Simulation summary

Ca2In8Sn (space group Cmmm), Sc substituting for Ca, 1 in 6 by optPBE-vdW (remark: doubtful: it includes the strain energy of another functional's geometry) → energy of substitution 0.47 eV
W2RuNi (space group P4/mmm, No. 123), Ir_Ru, sublattice concentration 1/8 by r2SCAN → N(E) within ~0.4 eV of EF 0.544 states/eV per atom